Calculated properties

When one Kr atom in Si₄₂C₁₀O₆₄ model of amorphous silicon oxycarbide containing 9 at.% carbon and no hydrogen (at one cell's lowest site, centred 3.46 Å from the nearest atom of the undisturbed glass, closest contacts Kr to O 3.47 Å and Kr to O 3.49 Å) is calculated with r2SCAN on r2SCAN+rVV10 geometries (remark: not checked against measurements; the glass is a bond-switching model), the binding energy of the dissolved species in the host (free gas as zero, negative if bound) is -0.10 eV.
We ran PBEsol on r2SCAN geometries on Mn_Ta in TaSi₂ (tantalum disilicide) (P6₂22, #180) (remark: not checked against measurements) and found that its E_sol(Mn), μ_Mn = E_bulk(Mn), μ_Ta = E_bulk(Ta) is 1.28 eV.